Computed values

- Sr2SnF8 in C2/m, Ge substituting for Sn, 1 in 4: HSE substitutional energy 0.1 eV
- BeGePAs in Cc, neutral Ge-on-As antisite, 40-atom cell, from the pure elements: r²SCAN defect formation energy 1.5 eV
- ZrTi3Nb3 in P2_1/m: GGA-PBEsol bulk elastic modulus 129 GPa
- NiSiSe(010) surface in Pca2_1, 11.4 Å thick film: BEEF-vdW (remark: doubtful: it includes the strain energy of another functional's geometry) γ_surf 0.5 J/m2
- IrNi3Se8 in P-3m1, sheet, 2 layers: r2SCAN+rVV10 cleaving energy 0.6 J/m2
- tetragonal WO3 in P4/nmm: r²SCAN (remark: doubtful) c 3.950 Å, mean nearest-neighbour distance 1.829 Å, average distance between each O atom and its closest neighbour 1.853 Å [experiment: a = 5.25, c = 3.915 Å (α (tetragonal), phase stable 720 to 900 C)]
- TiRuRhZn, (110)-oriented film, approx. thickness 9 Å, Ir instead of the outermost Rh: vdW-DF-cx calculated bandgap energy 0.0 eV
- SrAs2SeS3 in P1: r²SCAN Voigt–Reuss–Hill shear modulus 8.40 GPa, Young's modulus (Voigt–Reuss–Hill average) 22.17 GPa, mixing energy relative to SrAs2S4 and SrAs2Se4 in the P1 structure -2.175 meV atom⁻¹, Poisson's ratio (Hill) 0.320, speed of sound (longitudinal, polycrystalline) 3.001 km s⁻¹, vt (polycrystal) 1.544 km s⁻¹
- CoNi3Cu2, (0001)-oriented film, approx. thickness 12 Å, Ru instead of the outermost Ni: r²SCAN net spin moment 0.6 μB/atom
- BaIr2Sn2(100) surface in P4/nmm, 4.5 Å thick film: r2SCAN+D3(BJ)-ATM WF 3.3 eV
- Sb4Se3Te3 in Immm, (010) surface, 6.0 Å film: r²SCAN γ_surf 0.1 J/m2
- SbTaO4 in Cmc2_1: r²SCAN E_form -2.4 eV/atom